Simulation summary

cubic Co3GaC [Pm-3m] | r²SCAN | calculated band gap Eg 0.0 eV
triclinic NiSiO4 [P1] | r2SCAN+U | atomic volume 12 Å³/atom
Sr2Zn2SiN4 [P21/c] | r²SCAN | enthalpy of formation -0.8 eV/atom
V2CrH6 [Immm] | r²SCAN | bulk modulus B0 108 GPa
HfZrSe2S2 [P2/m] | HSE06 | calculated minimum direct energy gap 1.36 eV | calculated energy gap including spin-orbit interaction 1.03 eV
(01-12) rhombohedral Li4Pm2TlAl surface [R-3m] | r²SCAN | WF 2.5 eV
hexagonal AlSi2C2N [P6_3mc] | HSE06 | calculated minimum direct energy gap 5.37 eV
monoclinic NaFe4Sb12 [P2/m] | r²SCAN | shear elastic modulus 17 GPa | Young's modulus (Y) 46 GPa